r2SCAN+rVV10 run on β-Si3N4(0001) slab carrying 6.0 OH and 6.0 NH surface groups per nm², reaction O-H* + SiMe3(NMe2) → O-SiMe3* + HNMe2 (SiMe3(NMe2) = (dimethylamino)trimethylsilane), 1.50 nm² supercell (remark: the saddle covers only part of the step; the slab has a lower form) finished: d_TS(H–N) of the bond formed in the reaction = 1.01 Å, d_TS(Si–O) of the bond formed in the reaction = 1.79 Å, O–H separation at the saddle point for the bond that breaks = 2.28 Å, Si–N separation at the saddle point for the bond that breaks = 2.15 Å, lower bound on the imaginary frequency along the reaction coordinate at the transition state = 55 1/cm, ZPE(TS) − ZPE(separated reactants) = 0.15 eV
r2SCAN+rVV10 run on (101) surface of α-cristobalite SiO2 at a coverage of 4.9 NH2 nm⁻², reaction N-H* + SiMe3(NMe2) → N-SiMe3* + HNMe2 (SiMe3(NMe2) = (dimethylamino)trimethylsilane), 1.63 nm² supercell (remark: the slab has a lower form; the surface is metastable, as it has a lower form) finished: d_TS(H–N) of the bond formed in the reaction = 1.10 Å, d_TS(Si–N) of the bond formed in the reaction = 2.43 Å, N–H separation at the saddle point for the bond that breaks = 1.58 Å, Si–N separation at the saddle point for the bond that breaks = 1.89 Å, lower bound on the imaginary frequency along the reaction coordinate at the transition state = 177 1/cm, ZPE(TS) − ZPE(separated reactants) = 0.05 eV
r2SCAN+rVV10 run on TiN (100), bare, reaction Et2S → C4H9S* + H* (by C-H scission, with the H going to the surface's N; Et2S = diethyl sulfide), 1.16 nm² supercell finished: d_TS(H–N) of the bond formed in the reaction = 1.22 Å, C–H separation at the saddle point for the bond that breaks = 1.57 Å, lower bound on the imaginary frequency along the reaction coordinate at the transition state = 1078 1/cm